DFT results

MoCl5 on H-covered Co(0001) (θ_H = 1 ML, fcc hollows), coverage 1.19 per nm², intact / vdW-DF2 (remark: partly dissociated, with a bond stretched by over 18%) / shortest bond from adsorbate Cl to surface Co 2.61 Å